First-principles data

We ran optPBE-vdW on TaRuSi (space group P21/m) and found that its N(E) within ~0.4 eV of EF is 0.632 states/eV per atom.

When TiNb5Co3Ni3 (space group Imm2) is calculated with BEEF-vdW, the N(E) within ~0.4 eV of EF is 1.046 states/eV per atom.

When Ca8Mg2Rh (space group C2/m) is calculated with r2SCAN+SOC, the N(E) within ~0.4 eV of EF is 0.871 states/eV per atom.

When LaZnSi (space group P6_3/mmc) is calculated with DFT-LDA, the N(E) within ~0.4 eV of EF is 0.606 states/eV per atom.

We ran r2SCAN+SOC on the point defect W_Hf× (site 2 of 3) in Hf3W3C4Si2 (space group P3m1) (48-atom simulation cell) (remark: doubtful: the cells may differ in a second way, such as a distortion that only some of them made, so their differences needn't come from the stated change) and found that its N(E) within ~0.4 eV of EF is 0.359 states/eV per atom.

When the point defect Zr_La (next to 3 Rh) in La8Rh3Co (space group R-3m) (substitution level 1/16) is calculated with HSE06 hybrid DFT, the N(E) within ~0.4 eV of EF is 0.813 states/eV per atom.

When the point defect Se_Te (site 1 of 4) in Pt5PdTe12 (space group C2/m) (substitution level 1/24) is calculated with rVV10, the N(E) within ~0.4 eV of EF is 0.414 states/eV per atom.

We ran r2SCAN meta-GGA on MgTiFe4 (space group F-43m) (remark: doubtful) and found that its N(E) within ~0.4 eV of EF is 0.793 states/eV per atom, its spin polarization P close to the Fermi level is -48.76 % and its maximum local spin moment is 2.521 μB.

When the point defect Zn_Fe (next to 6 Al and 2 Ga) in Fe4GaAl3 (space group Pmmm) (12.5% Zn-doped) is calculated with DFT (PBEsol), the N(E) within ~0.4 eV of EF is 0.963 states/eV per atom, the spin polarization P close to the Fermi level is -35.40 %, the net spin magnetization integrated over the cell is 2.719 μB and the maximum local spin moment is 0.738 μB.

When the point defect Zn_Pt in ScPtGe (space group Pnma) (substitution level 1/8) is calculated with BEEF-vdW, the N(E) within ~0.4 eV of EF is 0.458 states/eV per atom.

When the point defect Pd_Rh in La2RhZn3 (space group Pmm2) (substitution level 1/4) is calculated with r2SCAN meta-GGA, the N(E) within ~0.4 eV of EF is 0.715 states/eV per atom.

We ran DFT (PBEsol) on the point defect S_N (site 3 of 4) in HfTi5N6 (space group P4/mmm) (substitution level 1/24) and found that its N(E) within ~0.4 eV of EF is 0.408 states/eV per atom.

We ran DFT (PBEsol) on the point defect V_Ru× (14-fold site) in Ta5Ru6Cu (space group Immm) (24-atom simulation cell) and found that its N(E) within ~0.4 eV of EF is 0.486 states/eV per atom.

When the point defect V_Ge× (site 2 of 7) in SnGe11 (space group Pmm2) (24-atom simulation cell) is calculated with GFN1-xTB (tight binding), the N(E) within ~0.4 eV of EF is 0.337 states/eV per atom.

We ran mBEEF on SrPd4In6 (space group I-42m) and found that its N(E) within ~0.4 eV of EF is 0.425 states/eV per atom.

When Nb10LiGa7 (space group Cm) (close pair) is calculated with DFT (PBEsol), the N(E) within ~0.4 eV of EF is 0.542 states/eV per atom.